wurtzite aluminium nitride [P6$_{3}$mc], defect pair of a Hf-for-Al substitution and an O-for-N substitution, charge -2, atom: Al with 1 O at 1.88 Å and 3 N at 1.95 to 1.97 Å, 1.9 Å from the defect; PBEsol ΔSCF on r2SCAN geometries (remark: such values missed their lab check, which had only other elements); Al 2p core-level shift relative to the perfect crystal -1.36 eV